Within r2SCAN on HSE06 geometries, zinc replacing silicon in 3C-carborundum (space group F-43m, cubic) (3C polytype, charge -1, spin 1/2, about C3v symmetry, nucleus: Si with 4 C at 1.86 to 1.90 Å, 1.86 Å from the atom with the most spin, mean of 3 alike) (remark: the isotropic part lacks core polarization) is found to have an A_iso(²⁹Si) of 23.3 MHz and an anisotropic HF interaction constant b for ²⁹Si (defined by A∥ = a + 2b) of 0.50 MHz.
Platinum at a substitutional site paired with a lithium interstitial defect in diamond cubic elemental silicon (charge 0, spin 1/2, about C1 symmetry, nucleus: Si with 1 Pt at 2.35 Å, 3 Si at 2.35 to 2.39 Å and 1 Li at 2.66 Å, 2.35 Å from the atom with the most spin) was studied in PBEsol on HSE06 geometries (remark: the ground state is unsure; the isotropic part lacks core polarization), where its A_iso(²⁹Si) equals -35.0 MHz and its anisotropic HF interaction constant b for ²⁹Si (defined by A∥ = a + 2b) equals -10.9 MHz.